{"compound": "Ir(100) surface carrying 20.4 adsorbed chlorine atoms per nm², with no termination before adsorption", "system": "1.18 nm² supercell", "method": "r2SCAN+rVV10", "remark": "a rebuilt layer, which a real surface needn't reach; from a provisional projection; r2SCAN+rVV10's magnetism here may be an artefact", "mean Cl-Ir ICOHP (added Cl bonded to 1 Ir) [eV]": -3.81, "mean Cl-Ir bond order ICOBI (added Cl bonded to 1 Ir)": 0.65}